DFT results

With AM05, we obtain for Zr2AuAg in Pmmm, orthorhombic (using the Zr2AuZn cell parameters) an average DOS within approximately ±0.2 eV of the Fermi level of 0.982 states/eV per atom and a Fermi-surface average of v_F of 4.548 10⁵ m/s.
With TM, we obtain for MgRhSi in P-62m, hexagonal an average DOS within approximately ±0.2 eV of the Fermi level of 0.348 states/eV per atom.